Relaxed structures from a DFT study of the reaction C2H5* → C2H5(g) (desorption of a radical) at a surface Ga atom on otherwise clean GaAs(001)-c(4×4)α

They can include metastable forms and reference structures, such as a clean host or a free molecule. Learned potentials proposed many of the starting structures, and made any amorphous part.

A slab (As35C2Ga27H17, net moment 1 μB), relaxed in r2SCAN+rVV10 with the first 28 atoms held:
81
Lattice="11.2954 0 0 0 11.2954 0 0 0 27.5" pbc="T T F"
H 0.589 0.589 6
H 6.237 0.589 6
H 2.235 2.235 6
H 7.882 2.235 6
H 5.058 5.058 6
H 10.706 5.058 6
H 0.589 6.237 6
H 6.237 6.237 6
H 2.235 7.882 6
H 7.882 7.882 6
H 5.058 10.706 6
H 10.706 10.706 6
As 1.412 1.412 6.994
As 7.06 1.412 6.994
As 4.236 4.236 6.994
As 9.883 4.236 6.994
As 1.412 7.06 6.994
As 7.06 7.06 6.994
As 4.236 9.883 6.994
As 9.883 9.883 6.994
Ga 2.824 0 8.406
Ga 8.472 0 8.406
Ga 0 2.824 8.406
Ga 5.648 2.824 8.406
Ga 2.824 5.648 8.406
Ga 8.472 5.648 8.406
Ga 0 8.472 8.406
Ga 5.648 8.472 8.406
As 9.875 1.434 9.807
As 4.233 1.461 9.82
As 1.461 4.233 9.82
As 7.088 4.214 9.814
As 4.215 7.087 9.815
As 9.887 7.101 9.816
As 1.434 9.875 9.807
As 7.101 9.887 9.816
Ga 0.018 0.018 11.218
Ga 5.698 0.054 11.216
Ga 5.603 5.603 11.197
Ga 0.053 5.697 11.216
Ga 8.58 8.58 11.25
Ga 2.908 2.908 11.28
Ga 8.543 2.87 11.26
Ga 2.87 8.543 11.26
As 7.08 7.079 12.448
As 1.454 1.454 12.573
As 9.993 4.253 12.626
As 4.253 9.993 12.625
As 7.119 1.464 12.665
As 1.463 7.119 12.664
As 9.953 9.954 12.738
As 4.265 4.265 12.779
Ga 8.426 5.65 13.854
Ga 5.651 8.426 13.852
Ga 2.831 0.134 14.095
Ga 0.135 2.832 14.095
Ga 8.625 0.2 14.155
Ga 5.676 2.76 14.18
Ga 2.76 5.676 14.178
Ga 0.199 8.624 14.155
As 9.816 7.091 15.268
As 7.091 9.815 15.267
As 7.093 4.38 15.465
As 4.381 7.093 15.461
As 1.441 4.224 15.65
As 4.224 1.441 15.651
As 10.153 1.382 15.657
As 1.383 10.151 15.656
Ga 9.27 3.571 16.119
Ga 3.572 9.269 16.117
As 10.864 5.386 16.763
Ga 6.381 6.382 16.811
As 8.184 8.184 16.79
As 5.387 10.862 16.762
H 5.122 3.852 18.131
H 3.866 5.079 18.075
C 4.762 4.763 18.617
C 5.828 5.852 18.632
H 5.469 6.754 19.137
H 6.725 5.526 19.169
H 4.45 4.49 19.63
